Simulation summary

V_As–H complex near the Al2O3/cation-terminated In0.5Ga0.5As(001) interface, 4.9 Å inside In0.5Ga0.5As from interface 1, the cation-terminated top In0.5Ga0.5As (001) surface capped by Al2O3 | r²SCAN (remark: one site in one model; shallow levels aren't counted) | stable charge state at the VBM of In0.5Ga0.5As 2 e | stable charge q at the In0.5Ga0.5As conduction-band edge Fermi level position 0.00 e
As vacancy near the interface of pseudomorphic In0.5Ga0.5As on InP(001), 9.6 angstroms inside the In0.5Ga0.5As from interface 2, at a site with 2 Ga and 2 In bonds | TASK (remark: one site in one model; shallow levels aren't counted) | stable charge state at the VBM of In0.5Ga0.5As 1 e | stable charge q at the In0.5Ga0.5As conduction-band edge Fermi level position -1 e